rhombohedral Pb3Ba (#166) (shear strain of +2.25% between the [0001] and [11-20] directions) was studied in DFT-PBE, where its density of states N(E) averaged over approximately E_F ± 0.4 eV equals 0.538 states/eV per atom, its energy difference ΔE with respect to the unstrained lattice equals 0.926 meV per atom and its shear stress τ equals 0.379 GPa. trigonal AlRuNb4C2 (#164) (shear strain of +6.75% between the [0001] and [11-20] directions) was studied in LAK, where its density of states N(E) averaged over approximately E_F ± 0.4 eV equals 0.413 states/eV per atom. Within DFT-PBEsol, monoclinic WSb2 (#12) is found to have a density of states N(E) averaged over approximately E_F ± 0.4 eV of 0.456 states/eV per atom. Within DFT-r2SCAN, W3VS8 (Pmm2) is found to have a density of states N(E) averaged over approximately E_F ± 0.4 eV of 0.221 states/eV per atom. Within DFT (LDA), W3ReTe8 (P-6m2) (at 1.5 GPa) (remark: doubtful) is found to have a density of states N(E) averaged over approximately E_F ± 0.4 eV of 0.295 states/eV per atom. monoclinic V2HfC3 (#12) (at the lattice parameters of HfTa2C3) was studied in DFT (LDA), where its density of states N(E) averaged over approximately E_F ± 0.4 eV equals 0.583 states/eV per atom. Within DFT (LDA), trigonal FeSc5N6 (#164) (remark: doubtful) is found to have a density of states N(E) averaged over approximately E_F ± 0.4 eV of 0.234 states/eV per atom and a spin polarization near the Fermi level of -69.38 %. Within DFT (LDA), tetragonal FeZrRbAs2 (#119) (AFM, alternating (110) planes) (remark: doubtful) is found to have a density of states N(E) averaged over approximately E_F ± 0.4 eV of 0.770 states/eV per atom. monoclinic AlB3Sb4 (#12) was studied in DFT (LDA), where its density of states N(E) averaged over approximately E_F ± 0.4 eV equals 0.238 states/eV per atom. hexagonal Mo5TaN6 (#187) was studied in DFT-PBE, where its density of states N(E) averaged over approximately E_F ± 0.4 eV equals 0.518 states/eV per atom. Within DFT-r2SCAN, hexagonal Co4WTa (#187) is found to have a density of states N(E) averaged over approximately E_F ± 0.4 eV of 1.383 states/eV per atom. monoclinic Ti2ZrHf3N6 (#12) was studied in DFT-r2SCAN, where its density of states N(E) averaged over approximately E_F ± 0.4 eV equals 0.378 states/eV per atom. trigonal PbSi3C3Sn (#156) (-3% strain applied along the [11-20] axis) was studied in rev-vdW-DF2 (remark: doubtful: the cells may differ in a second way, such as a distortion that only some of them made, so their differences needn't come from the stated change), where its density of states N(E) averaged over approximately E_F ± 0.4 eV equals 0.193 states/eV per atom and its energy difference ΔE with respect to the unstrained lattice equals 6.086 meV per atom. Within DFT-PBEsol, orthorhombic ordered Sr5Ge1.5Si1.5 (#22) (ε_biax = +1.5% in the (100) plane) (remark: doubtful) is found to have a density of states N(E) averaged over approximately E_F ± 0.4 eV of 0.474 states/eV per atom. Within DFT (LDA), NbSiC2 (Cm) is found to have a density of states N(E) averaged over approximately E_F ± 0.4 eV of 0.266 states/eV per atom. Within DFT-PBEsol, trigonal SnVSe4 (#164) is found to have a density of states N(E) averaged over approximately E_F ± 0.4 eV of 0.491 states/eV per atom, a spin polarization near the Fermi level of 69.65 % and a largest on-site spin moment of 1.281 Bohr magnetons.